Computed values

Crystal; Space group; System; Functional; Remark; Result; experimental value
In₂GaAlN₄; P2₁, monoclinic; Fe atom occupying a Ga lattice site (Fe(Ga)), substitution level 1/4; r2SCAN+rVV10; -; "computed largest spacing between adjacent energy levels near the Fermi level 0.948 eV; computed energy separation between the highest filled and lowest empty states 0.948 eV"; -
SnSi₄C₅; P3m1, trigonal; neutral Cu interstitial (Cuᵢ), 30-atom host supercell; GFN1-xTB (tight binding); -; "computed largest spacing between adjacent energy levels near the Fermi level 1.343 eV; computed energy separation between the highest filled and lowest empty states 0.000 eV"; -
Cu₂WP₂Cl₂; -; Ta atom occupying a W lattice site (Ta(W)) in a sheet, substitution level 1/4; HSE06; doubtful; computed largest spacing between adjacent energy levels near the Fermi level 0.999 eV; -
Cs₄TiGeCl₁₂; R3̄m, rhombohedral; neutral O interstitial (Oᵢ), 36-atom host supercell; HSE06; doubtful: the step to a band edge, which was taken from another method's bands, may not hold here; "computed largest spacing between adjacent energy levels near the Fermi level 3.531 eV; computed energy separation between the highest filled and lowest empty states 3.531 eV"; -
CdMg₃SeTe₃; Pmm2, orthorhombic; In atom occupying a Mg lattice site (In(Mg)) (next to 1 Se and 3 Te), substitution level 1/12; r2SCAN0; -; "computed largest spacing between adjacent energy levels near the Fermi level 1.951 eV; highest spin moment of any atom 0.184 μ_B"; -
HfZrO₄; Pmmn, orthorhombic; neutral Zr on the Hf site (Zr(Hf)), 48-atom host supercell; HSE06; -; "computed largest spacing between adjacent energy levels near the Fermi level 5.819 eV; computed energy separation between the highest filled and lowest empty states 5.819 eV"; -
KCrS2; R-3m; Sr substituting for K, 25% Sr; HSE06; -; "computed largest spacing between adjacent energy levels near the Fermi level 1.595 eV; computed energy separation between the highest filled and lowest empty states 0.056 eV; total spin magnetic moment of the cell 13 μ_B; highest spin moment of any atom 3.766 μ_B"; -
Ba2F2BrCl; P4mm; neutral H interstitial, 24-atom cell; HSE06@PBE; doubtful; computed largest spacing between adjacent energy levels near the Fermi level 2.954 eV; -
WSSe; -; neutral W monovacancy (V(W)) in a sheet, 36-atom host supercell; rev-vdW-DF2; -; "computed largest spacing between adjacent energy levels near the Fermi level 0.808 eV; computed energy separation between the highest filled and lowest empty states 0.162 eV"; -
Cd2SeTe; R3m; Hg substituting for Cd (next to 1 Se and 3 Te), 1 in 14; r2SCAN; -; "computed largest spacing between adjacent energy levels near the Fermi level 0.551 eV; computed energy separation between the highest filled and lowest empty states 0.551 eV"; -
SiO2; C2; -; PBE; -; "computed largest spacing between adjacent energy levels near the Fermi level 5.748 eV; computed energy separation between the highest filled and lowest empty states 5.748 eV"; SiO2 (phase not stated): band gap = 9.0 eV (indirect)
rock-salt RbBr; Fm-3m; S substituting for Br, 12.5% S; HSE06+D3(BJ); -; "computed largest spacing between adjacent energy levels near the Fermi level 2.879 eV; computed energy separation between the highest filled and lowest empty states 1.439 eV; total spin magnetic moment of the cell 1 μ_B; highest spin moment of any atom 0.515 μ_B"; undoped RbBr (rock salt, Fm-3m): band gap = 7.2 eV (mostly low-temperature values)